{"compound": "otherwise H-covered Si(110)", "system": "band of the Si-H stretch of SiH bonded to Si (one mode per cell) at the reacting site after the step Si2H5* → SiH* + SiH4(g) (at two bonded surface atoms (Si-Si2H5 and Si-H)), 1.3 nm² cell", "method": "r²SCAN+rVV10", "remark": "the product may have lower forms", "harmonic wavenumber [cm-1]": 2094, "anharmonic wavenumber (Morse estimate) [cm-1]": 2017, "harmonic wavenumber with D in place of H [cm-1]": 1505}
{"compound": "SiO₂ (amorphous, surface OH: 4.1 nm⁻²)", "system": "band of the scissor of SiH2 bonded to two O (one mode per cell) at the reacting site after the step O-H* + O-SiH3* → (O)2SiH2* + H2 (earlier: SiH3(NiPr2) binds at O-H and loses NiPr2 as HNiPr2), lateral cell size 1.5 nm²", "method": "r²SCAN+rVV10", "remark": "such values missed their lab check in r2SCAN+rVV10; one small patch, and a learned potential made the glass; the product may have lower forms", "harmonic wavenumber [cm-1]": 997}
{"compound": "monoclinic hafnium oxide", "space_group": "P2₁/c", "system": "point defect Cᵢ, charge +4, C1 symmetry, local vibrational mode: the highest of 4", "method": "r2SCAN meta-GGA", "remark": "its lab check passed, but had no case like this; the structure may be metastable in r2SCAN", "harmonic wavenumber [cm-1]": 1100, "harmonic wavenumber (¹³C in place of ¹²C at the defect's C) [cm-1]": 1066, "harmonic wavenumber (¹⁸O in place of ¹⁶O at an O 1.39 Å from the defect's C) [cm-1]": 1095}
{"compound": "beta-silicon nitride", "system": "C(Si)–P(Si) center, charge +1, Cs symmetry, local vibrational mode: the highest of 5, mainly a stretch of N-C", "method": "HSE06 at r²SCAN's lattice", "harmonic wavenumber [cm-1]": 1312}
{"compound": "hydroxylated α-Al2O3(0001), with 15.3 bridging OH per nm²", "system": "band of the O-H stretch of hydrogen-bonded OH bonded to two Al and Hf (the lower in wavenumber of 2 such; one mode per cell) at the reacting site after the step O-HfCl3* + H2O → O-HfCl2(OH)* + HCl (earlier: HfCl4 binds at O-H and loses Cl as HCl), 1.4 nm² cell", "method": "GGA-PBEsol", "remark": "such values missed their lab check in r2SCAN+rVV10; the product may have lower forms", "harmonic wavenumber [cm-1]": 3164}
{"compound": "otherwise H-covered Ge(001)-2×1, with its top layer of Si", "system": "band of the bend of SiH bonded to two Ge (the higher in wavenumber of 2 such; one mode per cell) at the reacting site after the step Cl* + H* → HCl(g) (with both atoms from the first of two neighbouring top atoms that aren't dimerised (SiH-Cl and SiH-H); each site atom also has an outer H), lateral cell size 2.6 nm²", "method": "r²SCAN+rVV10", "remark": "the product may have lower forms", "harmonic wavenumber [cm-1]": 642, "harmonic wavenumber with D in place of H [cm-1]": 484}
{"compound": "hydroxylated MgO(111), with 13.1 bridging OH per nm²", "system": "band of the antisymmetric deformation of CH3 bonded to Si (6 modes per cell) at the reacting site after the step O-H* + SiMe3(NMe2) → O-SiMe3* + HNMe2, lateral cell size 0.9 nm²", "method": "GGA-PBEsol", "remark": "such values missed their lab check in r2SCAN+rVV10; the product may have lower forms", "harmonic wavenumber (intensity-weighted mean) [cm-1]": 1410}
{"compound": "monoclinic gallium oxide", "system": "point defect Cᵢ, charge +2, C1 symmetry, local vibrational mode: the 3rd highest of 3", "method": "r2SCAN meta-GGA", "remark": "its lab check passed, but had no case like this; may lie within the host's longitudinal optical band", "harmonic wavenumber [cm-1]": 826, "harmonic wavenumber (¹³C in place of ¹²C at the defect's C) [cm-1]": 821}